formula & symmetry & case & functional & remark & result \\
\hline
β-Si$_{3}$N$_{4}$(0001) with OH and NH coverages of 6.0 and 6.0 nm⁻² & - & etch step (*N)2(*NH)Si(OH) + HF(g) + NH3(g) → (*N)(*NH)SiF(OH) + *NH + NH3(g) (HF breaking the Si-N back bond (to *N), with NH3 as the proton's relay), supercell cross-section 1.50 nm² & HSE06-D3(BJ)//r²SCAN+rVV10 & one edge is a state of the slab's back; the saddle covers only a later part of the step; the surface is metastable, as it has a lower form & calculated transition-state bandgap of the thin slab with surface states 5.04 eV \\
F_O defect in a-In-Ga-Zn-O with a cation ratio of In:Ga:Zn = 1:1:4 & - & n-type limit (E$_{F}$ at the CBM), references ½F$_{2}$ and ½O$_{2}$ & HSE06 (relaxed in HSE06) & a learned potential made the glass; not checked against measurements; some of its traps are shallow in r2SCAN, and may ionise in a larger cell & site-to-site standard deviation of the formation energy in charge state -1 0.45 eV \\
W in place of one Rh atom 3.3 Å below the Si-terminated MnP-type RhSi(011) surface & - & axes b < a < c & rev-vdW-DF2 & - & vertical position of W above the clean surface's outermost atoms -3.17 Å; off-centre displacement of the tungsten atom 0.17 Å; d$_{min}$(W–Si) 2.50 Å; d$_{min}$(W–Rh) 2.77 Å; AIM atomic charge q_W 0.36 e; maximum host-atom displacement 0.15 Å \\
Al(111)/wz-Al$_{0.67}$Sc$_{0.33}$N(0001)/Al(111) heterostructure under short-circuit conditions & - & 8 cation planes thick, ordered alloy with zigzag chains of the rarer cation, fcc Al strained to fit the film, abrupt single-domain model, with 1/3 N removed and 1/3 O added for each outermost cation at its top interface, polarized away from the top interface & PBEsol on r²SCAN+rVV10 geometries & not checked against measurements; an electrode reconstructed in the reference capacitor; includes any change in the interface's reconstruction & energy change from the stoichiometric interface (relative to N2 and O2 at 0 K, uncorrected) -2.92 eV per N replaced \\
trigonal lithium metaniobate & - & Al dopant on a Nb site (Al$_{\mathrm{Nb}}$) & HSE06 & this charge state isn't settled & nearest-neighbor Al-O distance (charge state +4) 1.76 Å; Δr(Al) from the lattice site, q = +4 0.48 Å; nearest-neighbor Al-O distance (charge state +3) 1.74 Å; Δr(Al) from the lattice site, q = +3 0.75 Å; nearest-neighbor Al-O distance (charge state +1) 1.78 Å; Δr(Al) from the lattice site, q = +1 0.57 Å \\
amorphous indium zinc oxide with an atomic In:Zn ratio of 1:1 & - & In atom (bonded to 5 O; 2.12 Å from the defect) at an O vacancy (charge 0; the missing O was bonded to 4 In; nearest metals In at 1.9 Å, In at 2.1 Å, In at 2.2 Å, In at 2.4 Å and Zn at 3.5 Å) & r2SCAN & such values missed their lab check, which had only other elements; a learned potential made the glass; it may ionize in a larger cell & ¹¹⁵In NQCC (C_Q) -260 MHz; asymmetry parameter η of the electric field gradient tensor 0.15 \\
indium gallium zinc oxide & P2/m & Al-vacancy pair (Al$_{\mathrm{Zn}}$–v$_{\mathrm{Zn}}$), Ga and Zn ordered in rows, charge 0, spin 1/2, about C1 symmetry, nucleus: Ga with 5 O at 1.87 to 2.17 Å, 1.9 Å from the atom with the most spin & r²SCAN on HSE06 geometries & this charge is never the stable one; the isotropic part lacks core polarization; in a test radical the isotropic part was over 25% off the all-electron value & gallium-69 contact hyperfine constant -99.5 MHz; dipolar hyperfine coupling T(⁶⁹Ga) (A∥ = A$_{iso}$ + 2T) -1.36 MHz \\
clean Cu(111) & - & reacted O3 (split into O2 (on Cu) and O (on Cu)), adsorption density 1.14 nm⁻² & r²SCAN on r²SCAN+rVV10 geometries & other products may be lower & work function after adsorption 5.58 eV \\